formula, system, theory, remark, result
NbIr on β-Ga2O3(001), -, r2SCAN with HSE06 band edges, this method failed its lab check, Schottky barrier height for electrons -0.08 eV; Schottky barrier height for holes 4.26 eV
film of cubic NiMnSb(110) on perovskite GdScO₃(001), -, r2SCAN+rVV10 with HSE06 band edges, this method failed a lab check: a barrier's change between two metals on one substrate; 4f levels left out, Schottky barrier height for electrons 3.50 eV; Schottky barrier height for holes 2.78 eV
film of η′-Cu₆Sn₅(110) on tetragonal Ga₂Te₅(101), -, r2SCAN+rVV10 with HSE06 band edges, this method failed a lab check: a barrier's change between two metals on one substrate, Schottky barrier height for electrons 0.68 eV; Schottky barrier height for holes 0.81 eV
Im-3m W(110) on P4/nmm LaOF(101), -, r2SCAN+rVV10, this method failed a lab check: work of separation, work of separation (WoS) 1.46 J/m2
YC2 on 3C-SiC(001), -, r2SCAN with HSE06 band edges, this method failed its lab check, Schottky barrier height for electrons 0.55 eV; Schottky barrier height for holes 1.67 eV
1L-α-In₂Se₃ (tetrahedral In down)/1T-TaSe₂, -, r2SCAN+rVV10, -, W_ad (unrelaxed) 0.246 J/m2; out-of-plane spacing between the 2D layer and the electrode 3.411 angstrom; work function Φ of the contact 4.832 eV; shift of the vacuum level caused by the 2D overlayer 1.288 eV
substitutional In on the Si site at the C54-TiSi₂(311)/Si(111) interface, 1.3×10¹⁴ cm⁻², HSE, an idealized interface; the same calculation in r2SCAN failed its lab check, Schottky barrier height change for electrons relative to the clean interface 0.08 eV
C2/c Nb2O5(001) on R-3m MgCN2(01-12), -, r2SCAN+rVV10, -, work of separation (WoS) 0.56 J/m2; shortest interatomic distance across the interface 2.00 angstrom; interfacial dipole shift 1.17 eV
BaHfₓTi₁₋ₓO₃ (x = 0.75)/LaScₓIn₁₋ₓO₃ (x = 0.25) heterostructure on LaSc₀.₂₅In₀.₇₅O₃(001), -, a dielectric-dependent hybrid+SOC, this method failed a lab check: barrier for electrons, conduction band offset E_c(second layer) − E_c(first layer) 1.135 eV
aragonite-type NdBO₃(101)/cubic PbSe(100), -, r2SCAN+rVV10, -, work of separation (WoS) 0.55 J/m2; shortest interatomic distance across the interface 2.35 angstrom; interfacial dipole shift -0.79 eV
Y3Au2 on Si(001), -, r2SCAN with HSE06 band edges, this method failed its lab check, Schottky barrier height for electrons 0.15 eV; Schottky barrier height for holes 0.97 eV
film of hexagonal V₂AlC(0001) on hexagonal SrIn₂P₂(0001), -, r2SCAN+rVV10 with HSE06 band edges, this method failed a lab check: a barrier's change between two metals on one substrate, Schottky barrier height for electrons 1.06 eV; Schottky barrier height for holes -0.06 eV
1L-MoSSe (S side down)/VSe₂, -, r2SCAN+rVV10, -, W_ad (unrelaxed) 0.317 J/m2; out-of-plane spacing between the 2D layer and the electrode 3.289 angstrom; work function Φ of the contact 5.225 eV; shift of the vacuum level caused by the 2D overlayer -0.762 eV
D03 LaMg₃(111)/rhombohedral Al₂O₃(011̄2), -, r2SCAN+rVV10, -, shortest interatomic distance across the interface 1.97 angstrom; interfacial dipole shift 0.67 eV
GdSi–Ge(001) interface, -, r²SCAN, -, interfacial energy σ -0.13 J/m2
"a-HfO₂ covered by largely disordered Ta₃La, with 7 O/nm² at the interface", -, r2SCAN with HSE06 band edges, a learned potential made the glass; doubtful, Schottky barrier height for holes 4.406 eV
Ag(001) on MoSi2(110) (molybdenum disilicide structure), -, r2SCAN+rVV10, -, interfacial cleavage energy 2.05 J/m2; W_adh (upper limit 2 × metal surface energy) 2.05 J/m2; wetting angle θ 54 degrees; vertical distance across the interface 2.34 angstrom
tetragonal Mn₂Au(001)/D03 LaMg₃(100), -, r2SCAN+rVV10, -, work of separation (WoS) 2.88 J/m2; shortest interatomic distance across the interface 2.74 angstrom; contact potential difference Φ(film) − Φ(substrate) 1.24 eV
film of orthorhombic Ti₃B₄(001) on tetragonal InGaSb₂(100) [zincblende (110)], -, r2SCAN+rVV10 with HSE06 band edges, this method failed a lab check: a barrier's change between two metals on one substrate, Schottky barrier height for electrons 0.08 eV; Schottky barrier height for holes 0.03 eV
Br interstitial at the interface between Ge and the Si(001) substrate, 0.84×10¹⁴ cm⁻², r²SCAN, -, E_seg (from bulk Si) -0.41 eV; E_seg (from bulk Ge) 0.02 eV
AlAs0.5Sb0.5/In0.375Al0.625As on InP(001), -, HSE06+SOC, -, conduction band offset E_c(second layer) − E_c(first layer) -0.234 eV; valence band offset E_v(first layer) − E_v(second layer) 0.279 eV; calculated band gap E_g of the first layer 1.566 eV; calculated band gap E_g of the second layer 1.611 eV
amorphous Ta0.6Al0.4O2.1 on SiGe, -, dielectric-dependent PBE0, a learned potential made the glass; this method failed its lab check, calculated band gap of the dielectric 6.367 eV
BaₓSr₁₋ₓHfO₃ (x = 0.5)/LaYO₃ heterostructure on LaYO₃(001), -, a dielectric-dependent hybrid+SOC, -, valence band offset E_v(first layer) − E_v(second layer) -0.225 eV; calculated band gap E_g of the first layer 5.843 eV; calculated band gap E_g of the second layer 6.857 eV
"zinc-blende BeTe(100) with a cubic AlAs(100) overlayer, coincidence cell 2", -, r2SCAN+rVV10, this method missed its lab check, conduction band offset E_c(film) − E_c(substrate) -1.04 eV